First-principles data

crystal	space group	functional	result
hexagonal ZnTa2C	P63/mmc, #194	DFT-r2SCAN	r2SCAN resistivity of a square wire of width 8 nm at 300 K 54.4 μΩ cm
tetragonal MgKAs	P4/nmm, #129	r2SCAN+rVV10	calculated minimum vertical gap between the valence and conduction bands 1.85 eV
monoclinic PtAg2O3	C2/m, #12	DFT-HSE06	V/N 13.9 Å³ per atom
wulfenite (PbMoO4)	I41/a	DFT-r2SCAN	Fröhlich coupling constant for electrons 4.32; binding energy of the large electron polaron 167.5 meV; dimensionless Fröhlich parameter α (holes) 4.40; large hole polaron binding energy 171.9 meV; optical dielectric constant entering the Fröhlich polaron model 4.91; total (electronic + ionic) dielectric constant used for polaron modeling 28.4